C11b Cr2Al, In atom occupying an Al lattice site, 1 out of 9 by hybrid DFT (HSE06) (remark: doubtful: the average over energy may be far from the value at the Fermi level itself, and can even change the other way) -> average DOS within approximately ±0.4 eV of the Fermi level 0.462 states/eV per atom
Ti3Pd4 (space group R-3) by HSEsol -> average DOS within approximately ±0.4 eV of the Fermi level 0.585 states/eV per atom